DFT results

Formula & Space group & Functional & VB1–VB2 splitting [eV] \\
\hline
tetragonal Cs2IF & P4/nmm & r2SCAN+rVV10 & 0.00 \\
monoclinic silver indium tungstate (AgInW2O8) & P2/c & r2SCAN & 0.00 \\
orthorhombic CsTiCl5 & Imm2 & r2SCAN+rVV10 & 0.07 \\
monoclinic Na2B2S7 & C2/c & r2SCAN & 0.11 \\